Calculated properties

PBEsol predicts that Mg2SbAsO6 (No. 63) has a mean electronic relative permittivity of 3.591 and a long-wavelength refractive index (mean over directions) of 1.895.

PBEsol predicts that Cu2LaGe2 (No. 139) has a resistivity times mean free path, ρλ (along c) of 13.03 10⁻¹⁶ Ω m².